DFT results

Crystal; Space group; System; Functional; Remark; Substitutional energy [eV]
Zn3Ga2Se6; R3; Sb substituting for Se (site 1 of 4), 1 in 18; r2SCAN+SOC; doubtful: it includes the strain energy of another functional's geometry; 2.45